Computed values

## clean germanium (001) surface with a 2×1 reconstruction, neutral Al atom on Ge's site, cell cross-section 1.28 nm² parallel to the surface
r²SCAN+rVV10 results
average Al–host bond length in the topmost atomic layer: 2.45 angstrom
mean distance from Al in the second atomic layer to its bonded host neighbours: 2.48 angstrom
mean length of the Al atom's bonds to the host (in the third atomic layer (between the dimer rows)): 2.49 Å
mean length of the Al atom's bonds to the host (in the third atomic layer (under a dimer row)): 2.71 Å
mean length of the Al atom's bonds to the host (in the fourth atomic layer (between the dimer rows)): 2.47 Å
mean length of the Al atom's bonds to the host (in the fourth atomic layer (under a dimer row)): 2.46 Å

## H-covered Si(110), neutral Al atom on Si's site, 1.25 nm² cell
r²SCAN+rVV10 results
mean length of the Al atom's bonds to the host (in the top atomic layer): 2.47 Å
mean length of the Al atom's bonds to the host (in the second atomic layer): 2.45 Å
mean length of the Al atom's bonds to the host (in the third atomic layer): 2.42 Å
mean length of the Al atom's bonds to the host (in the fourth atomic layer): 2.42 Å
mean length of the Al atom's bonds to the host (in the sixth atomic layer): 2.42 Å
mean length of the Al atom's bonds to the host (in the top atomic layer, without that site's H): 2.39 Å

## clean Si(001)-(2×1) surface with Ge as the topmost atomic layer, reaction Al (adatom) + Ge (top layer) → Al (top layer) + Ge (adatom) (incorporation of an adatom), cell cross-section 2.36 nm² parallel to the surface
r²SCAN+rVV10 results
remark: includes a rearrangement of the surface
average bond length between the Al adatom and the host atoms: 2.59 angstrom

## clean GaN(10-10), strained by −3.0% in its plane, neutral Al atom on Ga's site, 1.24 nm² cell
r²SCAN+rVV10 results
average Al–host bond length in the topmost atomic layer: 1.80 angstrom
mean distance from Al in the second atomic layer to its bonded host neighbours: 1.86 angstrom
average aluminum–host bond length (aluminum in the third atomic layer): 1.88 angstrom
mean length of the Al atom's bonds to the host (in the fourth atomic layer): 1.87 Å
mean Al-host bond distance (Al in the 6th atomic layer): 1.87 angstrom

## clean GaAs(111)B-2×2, neutral Al atom on Ga's site, 1.66 nm² cell
r²SCAN+rVV10 results
mean distance from Al in the second atomic layer to its bonded host neighbours: 2.48 angstrom
mean length of the Al atom's bonds to the host (in the fourth atomic layer): 2.46 Å
mean Al-host bond distance (Al in the 6th atomic layer): 2.45 angstrom